Computed values

1. amorphous HfO2 with 6.7 OH/nm², trimethylindium adsorbed on a full inhibitor layer of butanethiol (bound by BuSH + OH* → C4H9S* + H2O; 3.3 per nm²), in-plane cell area 1.19 nm², pressure of the gas 10 Pa: transition-state theory on rev-vdW-DF2//r²SCAN+rVV10 (remark: not checked against measurements; one patch of a glass that a learned potential made; with estimated vibrations) base-10 logarithm of the equilibrium fractional coverage of the intact adsorbate at 250 °C, without reactions -7.4